Computed values

* Zr4Fe4Ge7 in I4/mmm: r²SCAN incompressibility 135 GPa
* NaInS2 in R-3m, rhombohedral: HSE06 computed Eg 2.80 eV; vs observed: band gap = 2.3 eV
* RbSm2Ag3Se5 in Cmcm: r²SCAN+rVV10 formation enthalpy -1.31 eV/atom
* TlYS2 in R-3m, rhombohedral: HSE06 total magnetic moment per atom 0.00 μ_B/atom
* Mn3C2(11-23) surface in R-3c, rhombohedral: r²SCAN surface energy per unit area 1.88 J/m²
* KNa7Al8Si8O32 in P1, triclinic: r²SCAN formation enthalpy -2.98 eV/atom
* Sr2Sc2O5 in C2/m: an optimally tuned hybrid with spin-orbit coupling computed Eg 6.13 eV
* TiNiAs in Pnma, orthorhombic, compare: elements: PBEsol volume calculated with the PBEsol functional 13.36 Å³ per atom, E_form at the PBEsol level -0.849 eV/atom
* Zn2VO4 in Imma, orthorhombic: r²SCAN incompressibility 182 GPa
* LaBi3Ni4O12 in P1, triclinic: r²SCAN (remark: the magnetic order is undecided) maximum magnetic moment on an individual atom 1.35 μB, magnetic polarization J 0.21 T, min(E_non-FM) − EFM 0.0 meV per magnetic atom
* MgTaOs2(210) surface in Fm-3m, cubic: r²SCAN work function Φ 4.34 eV
* NiSi2(111) surface in Fm-3m, cubic, treated as non-magnetic: r²SCAN work function Φ 4.66 eV; vs observed: NiSi2 (Fm-3m): work function = 5.03 eV